## LaAg2Al2 in I4/mmm, +1.5% biaxial strain in the (110) plane
r²SCAN results
remark: without LO-TO splitting
highest-frequency Γ mode without LO–TO splitting: 318 cm⁻¹

## RhScAl2S6 in R-3
WC results
cell volume per atom: 18.2 Å³ per atom

## BaSnO2 in Pmmn
r²SCAN results
calculated band-gap energy: 1.59 eV

## NiPtAu2 in P2/m
HSE06 results
magnetization M: 0.28 Bohr magnetons per atom

## InAlTe2 in C2/m
r²SCAN results
lowest Γ-point phonon frequency excluding acoustic modes (imaginary reported as negative): -27.01 cm⁻¹

## Sc3AlO in Pmmm
r²SCAN-L results
density of states within about 0.2 eV of the Fermi energy: 0.565 states/eV per atom

## InAl3Sb3As in R3m
PET-OMat-S (machine-learned potential) results
GH: 25.47 GPa
Hill-averaged Young's modulus: 64.87 GPa
single-crystal elastic constant C11: 83.75 GPa
single-crystal elastic constant C12: 29.97 GPa
single-crystal elastic constant C13: 26.39 GPa
single-crystal elastic constant C33: 96.64 GPa

## LiHgBiF6 in P3
r²SCAN results
a-axis length: 5.789 angstrom
c lattice constant: 3.792 angstrom
ρ_calc: 8.007 g cm⁻³
mean nearest-neighbour (NN) spacing: 2.173 angstrom
distance from fluorine to the closest atom in its first coordination shell: 2.092 angstrom
distance from F to its farthest first-shell neighbor: 2.477 angstrom

## La3C in R-3m
PBEsol results
ρ_calc: 6.461 g cm⁻³
mean nearest-neighbour (NN) spacing: 2.832 angstrom
a-axis length: 3.637 angstrom
c lattice constant: 28.86 angstrom
mean radius of the first coordination shell around the lanthanum site: 3.381 angstrom

## In3GaAs3Sb in Pm, ε = +1.5% along [001], all other strain components zero
HSE06 results
E_strain: 2.044 meV/atom
longitudinal stress in uniaxial tension (+) or compression (−): 1.506 GPa

## Ca4Cu4SbAs3 in I4mm, pressurized to 5 GPa
r²SCAN+D4 results
cell volume per atom: 18.8 Å³ per atom

## ZrRu3Si2 in P6/mmm
r²SCAN results
cell volume per atom: 15.2 Å³ per atom

## CoGeN2 in P63/mmc
r²SCAN results
density of states within about 0.2 eV of the Fermi energy: 0.689 states/eV per atom

## Y3Fe2Cd in P4/mmm
TASK results
magnetization M: 0.62 Bohr magnetons per atom

## CdSbAs in P3m1
mBEEF results
cell volume per atom: 24.6 Å³ per atom

## LuTiSbO6 in P312
vdW-DF2 results
GH: 73.66 GPa
Hill-averaged Young's modulus: 188.6 GPa
single-crystal elastic constant C11: 271.7 GPa
single-crystal elastic constant C12: 118.7 GPa
single-crystal elastic constant C13: 92.55 GPa